- gas-phase reaction Cu(acac)2 → Cu(CH3C(O)CHCO)(acac) + CH3, acac: acetylacetonate: a collision-limit estimate on PBE0-D3(BJ) with Lindemann falloff (remark: not checked against measurements) log10 of the upper limit to the rate constant in s⁻¹ at 300 °C in 100 Pa of N2 -9.8
- gas-phase reaction Zn(C2H5)(acac) → Zn(C2H5)(CH3) + CH3C(O)CHCO, acac: acetylacetonate: transition-state theory on ωB97M-V//PBE0-D3(BJ) with Lindemann falloff (remark: this method missed its lab check on main-group rates; a bond opens before this saddle, over an unknown barrier) log10 of the upper limit to the rate constant in s⁻¹ at 300 °C in 100 Pa of N2 -8.7